Computed values

Crystal	Functional	Remark	Result
As-doped a-Ti0.50(Si,Ge)0.50/Si0.5Ge0.5 contact sample 9 (dopant on Si site 1, plane 3, coordination: 2 Ge + 2 Si)	a tunnelling model on r2SCAN (VASP, relaxed)	-	common logarithm of the specific contact resistance ρc in Ω·cm² -9.43
a Σ3 twist (110) grain boundary in Mo with S in hole 1 and S for its roomy atom and its tight atom taken out	PET-MAD (a learned potential)	-	segregation energy per point defect -1.66 eV; grain boundary energy per unit area -1.12 J m-2; volume expansion per unit boundary area 1.22 Å
atomic oxygen on the Re monolayer supported on Ir/Pd(111) at a strain of -2%	r2SCAN (our DFT code)	may be unconverged	change in surface work function upon adsorption of 1/4 ML 0.00 eV
ruthenium (0001) surface with adsorbed O from an O2 exposure of 30 × 10⁻⁶ Torr·s at 400 K	kinetic Monte Carlo on BEEF-vdW (VASP, hop ceiling: 10)	-	θO 0.72 ML
O–Si(IV)–O hop of sulfur around site 144 (∠Si–O–Si = 165° and 142°) in model C of amorphous SiO2	r2SCAN (VASP, on a learned potential's structure)	-	energy of formation relative to the atom in the silicon crystal 2.12 eV; energy change ΔE of the diffusion jump -0.600 eV
Ga-doped a-Ti0.50(Si,Ge)0.50/Si0.5Ge0.5 contact sample 1 (dopant on Si site 1, plane 4, coordination: 2 Ge + 2 Si)	HSE06+SOC	-	bulk-to-site segregation energy -0.291 eV; ΔΦBn 0.881 eV
Cu Σ17(223) GB with interstitial S (site 3), a loose-site vacancy and a tight-site vacancy	PET-MAD (a learned potential)	-	segregation energy per point defect -0.768 eV; volume expansion per unit boundary area 0.769 Å
P migration along Si²⁺–O–Ge (Ge substituting for Si⁴⁺) at the Si(001)/SiO2 interface (model A, across 24, ∠Si–O–Si = 148°)	PET-MAD (a learned potential)	-	energy of formation relative to the atom in the silicon crystal 3.24 eV; migration barrier 0.727 eV